{"compound": "triclinic NbTe2Br2", "space_group": "P-1, No. 2", "system": "(001)-plane biaxial strain: +1.5%", "method": "r2SCAN+D3(BJ)", "lowest zone-centre optic mode frequency (negative when imaginary) [1/cm]": 53.59}
{"compound": "Hg4ZnSSe4", "space_group": "R3m", "method": "Stillinger-Weber (force field)", "lowest zone-centre optic mode frequency (negative when imaginary) [1/cm]": 26.16}
{"compound": "In4Ga3P3As4", "space_group": "R3m", "system": "+3% uniaxial strain along [0001]", "method": "DFT (PBEsol)", "lowest zone-centre optic mode frequency (negative when imaginary) [1/cm]": 29.25}
{"compound": "orthorhombic KTlSeS", "space_group": "Ima2, No. 46", "system": "[010] axis strained uniaxially by +1.5%", "method": "DFT (PBEsol)", "lowest zone-centre optic mode frequency (negative when imaginary) [1/cm]": 41.23}